Simulation summary

With one-shot HSE06 on r2SCAN+rVV10 orbitals and geometries, we obtain for an isolated slab with 8 metal-atom layers built from bulk ferroelectric Pca21 ZrO₂ in the (011) orientation (polar axis along c, 2 O per surface replaced by 2 F each, per 38 Å² cell) (remark: not checked against measurements; includes the effect of the field from its faces' net charge; the bare film is only metastable; it may have no barrier to the lower form; only metastable) an energy change from the bare film (per O replaced by 2 F, taking up HF and giving off H2O, negative if favorable) of -2.289 eV.
Calculations on an isolated slab with 6 metal-atom layers built from bulk ferroelectric Pca21 HfO₂ in the (100) orientation (25 Å² surface cell with 2 O chemisorbed on each side in a peroxide configuration, polar along [001]) with LDA on r2SCAN+rVV10 geometries (remark: not checked against measurements; the bare film is only metastable) yield an energy change from the bare film (per O added as a peroxide, taking up O2, negative if favorable) of -0.053 eV.
Calculations on an isolated slab with 4 metal-atom layers built from bulk ferroelectric Pca21 Hf₀.₅Zr₀.₅O₂ in the (010) orientation (polar c axis, alternating Hf/Zr planes, 2 × (O → 2 F) per 27 Å² surface cell on each side) with HSE06 on r2SCAN+rVV10 geometries (remark: not checked against measurements; the bare film is only metastable; it may have no barrier to the lower form; only metastable) yield an energy change from the bare film (per O replaced by 2 F, taking up HF and giving off H2O, negative if favorable) of -2.296 eV and a change in ionisation energy from the bare film (from the bulk band edge, mean of both faces) of 1.22 eV.